Computed values

formula, space group, case, method, remark, average nearest-neighbor distance [Å], slab thickness between the outermost nuclei [Å], closest atom–atom distance [Å]
BaFPZn(1 0 0) surface, "P4/nmm, no. 129", 4.2 Å slab, DFT (PBE), -, 2.478, 2.386, 2.400
TaW2(0 0 1) surface, "Fmmm, no. 69", 13.5 Å slab, DFT (PBEsol), -, 2.711, 11.17, 2.697
As2Fe2Sr(1 0 1) surface, "I4/mmm, no. 139", 11.3 Å slab, DFT (PBE), doubtful, 2.485, 10.26, 2.262
KS2Y(11-20) surface, "R-3m, no. 166", 4.1 Å slab, DFT (PBE), -, 2.738, 2.331, 2.583
WRuP2, Pmn21, "(010) surface, 17.4 Å film", DFT (PBEsol), -, 2.414, 16.11, 2.382
Hf2NP(11-20) surface, "R-3m, no. 166", 5.1 Å slab, DFT (PBE), -, 2.324, 4.108, 2.198
stumpflite (PtSb), -, "(10-10) facet, 14.6 Å slab", DFT (PBE), -, 2.755, 13.07, 2.733
LuO3Y(11-20) surface, "P3m1, no. 156", 3.6 Å slab, DFT (PBE), -, 2.086, 2.256, 2.056